DFT results

Task: estimate the PBEsol result for Au4 In1 Lu1 [Cmmm] (remark: without LO-TO splitting).
Answer: top zone-centre optical mode 145 1/cm

Task: estimate the r²SCAN result for Ge2 Mo2 Ta1 Zr1 [P4mm] (remark: without LO-TO splitting).
Answer: top zone-centre optical mode 269 1/cm